DFT results

When InK₂Cl₄F (space group P4/mmm, no. 123) is calculated with r2SCAN+rVV10 (remark: has imaginary modes), the min. phonon freq. (imag. as negative) is -35 cm^-1, the maximum phonon frequency is 518 cm^-1 and the highest long-wavelength LO phonon frequency ωLO is 518 cm^-1. When hexagonal Co₂Ge is calculated with DFT (r2SCAN) (remark: has imaginary modes), the min. phonon freq. (imag. as negative) is -71 cm^-1 and the maximum phonon frequency is 319 cm^-1. When MoZrO₄ (space group I4₁/amd, no. 141) is calculated with r2SCAN+U (remark: has imaginary modes), the min. phonon freq. (imag. as negative) is -63 cm^-1 and the maximum phonon frequency is 692 cm^-1. When AgBiOS (space group P4/nmm) is calculated with DFT (r2SCAN) (remark: has imaginary modes), the min. phonon freq. (imag. as negative) is -32 cm^-1, the maximum phonon frequency is 505 cm^-1 and the highest long-wavelength LO phonon frequency ωLO is 504 cm^-1. We ran r2SCAN+U on MoBaF₇ (space group P2₁/m, no. 11) (remark: has imaginary modes) and found that its min. phonon freq. (imag. as negative) is -68 cm^-1, its maximum phonon frequency is 662 cm^-1 and its highest long-wavelength LO phonon frequency ωLO is 662 cm^-1. When GeS (space group Imm2, no. 44) is calculated with r2SCAN+rVV10 (remark: has imaginary modes), the min. phonon freq. (imag. as negative) is -33 cm^-1, the maximum phonon frequency is 341 cm^-1 and the highest long-wavelength LO phonon frequency ωLO is 339 cm^-1. When glaserite-type Rb₃LuP₂O₈ is calculated with DFT (r2SCAN) (remark: has imaginary modes), the min. phonon freq. (imag. as negative) is -51 cm^-1, the maximum phonon frequency is 1163 cm^-1 and the highest long-wavelength LO phonon frequency ωLO is 1163 cm^-1. When Er₂Ba₃O₅Cl₂ (space group I4/mmm, no. 139) is calculated with DFT (r2SCAN) (remark: has imaginary modes), the min. phonon freq. (imag. as negative) is -73 cm^-1, the maximum phonon frequency is 737 cm^-1 and the highest long-wavelength LO phonon frequency ωLO is 737 cm^-1. We ran r2SCAN+U on NiGeO₃ (space group Pmma, no. 51) (remark: has imaginary modes) and found that its min. phonon freq. (imag. as negative) is -59 cm^-1, its maximum phonon frequency is 885 cm^-1 and its highest long-wavelength LO phonon frequency ωLO is 869 cm^-1. We ran DFT (r2SCAN) on VBiO₄ (space group Cmcm, no. 63) (remark: has imaginary modes) and found that its min. phonon freq. (imag. as negative) is -153 cm^-1, its maximum phonon frequency is 954 cm^-1 and its highest long-wavelength LO phonon frequency ωLO is 943 cm^-1. We ran r2SCAN+U on Fe₂Ba₃O₈ (space group C2/m, no. 12) (remark: has imaginary modes) and found that its min. phonon freq. (imag. as negative) is -32 cm^-1, its maximum phonon frequency is 813 cm^-1 and its highest long-wavelength LO phonon frequency ωLO is 802 cm^-1. We ran r2SCAN+U on TiFeLaSrO₆ (space group F4̄3m, no. 216) (remark: has imaginary modes) and found that its min. phonon freq. (imag. as negative) is -185 cm^-1 and its maximum phonon frequency is 820 cm^-1.